Task: estimate the DFT (LDA) result for Cu_{Ru} in BCaRu2Zn2 [P4/mmm] (substituted fraction x = 1/8).
Answer: DOS within ~0.4 eV of E_F 0.517 states/eV per atom

Task: estimate the DFT (r2SCAN) result for Pt_{Ge} in full-Heusler Co2FeGe (doped with 12.5% platinum).
Answer: DOS within ~0.4 eV of E_F 0.343 states/eV per atom, DOS spin polarization near E_F -1.18 %, total magnetization of the cell 47.29 Bohr magnetons and highest spin moment of any atom 3.119 Bohr magnetons